Computed values

According to r²SCAN, cubic BaTaO3 (Pm-3m, No. 221) has a density of states within about 0.4 eV of the Fermi level of 0.235 states/eV per atom.
At the DFT-LDA level, tetragonal Nb3In (P4/mmm, No. 123) shows a density of states within about 0.4 eV of the Fermi level of 0.649 states/eV per atom.
According to PBEsol+D3(BJ), orthorhombic LaAgHgGa2 (F222, No. 22) has a density of states within about 0.4 eV of the Fermi level of 0.411 states/eV per atom.
According to SCAN, trigonal ZrTi5C6 (P-3m1, No. 164) has a density of states within about 0.4 eV of the Fermi level of 0.141 states/eV per atom.
According to optB88-vdW, hexagonal ZrPt6Si4 (P-6m2, No. 187) has a density of states within about 0.4 eV of the Fermi level of 0.357 states/eV per atom.
At the r²SCAN+rVV10+SOC level, Ta4NiIr7 (C2/m) (+2% biaxial strain in the (001) plane, other dimensions held) shows a density of states within about 0.4 eV of the Fermi level of 0.550 states/eV per atom, an energy relative to the unstrained cell of 26.01 meV/atom and a mean in-plane stress, positive in tension of 13.35 GPa.
At the r²SCAN+D3(BJ) level, tetragonal Bi3S3Se2 (I4/mmm, No. 139) (remark: doubtful: this method may have relaxed the cell to another structure than the given one) shows a density of states within about 0.4 eV of the Fermi level of 0.276 states/eV per atom.
According to PBEsol+SOC, cubic CoMn (Pm-3m, No. 221) has a density of states within about 0.4 eV of the Fermi level of 0.898 states/eV per atom, a largest spin moment on one atom of 2.793 μB and a largest orbital moment on one atom, in size of 0.041 μB.
According to optB88-vdW, orthorhombic BaSrMg2SiGe (Imm2, No. 44) has a density of states within about 0.4 eV of the Fermi level of 0.155 states/eV per atom.
At the r²SCAN level, trigonal TaTi5C4Si2 (P3m1, No. 156) shows a density of states within about 0.4 eV of the Fermi level of 0.293 states/eV per atom.
At the HSE level, triclinic MnPSe4 (P-1, No. 2) shows a density of states within about 0.4 eV of the Fermi level of 0.269 states/eV per atom, a spin polarisation near the Fermi level of 14.76 % and a largest spin moment on one atom of 3.461 μB.
At the AM05 level, orthorhombic Hf4Sn2Bi3Sb3 (Fmm2, No. 42) shows a density of states within about 0.4 eV of the Fermi level of 0.386 states/eV per atom and an energy of mixing from Hf2SnSb3 and Hf2SnBi3 in the P-4m2 structure of 32.90 meV/atom.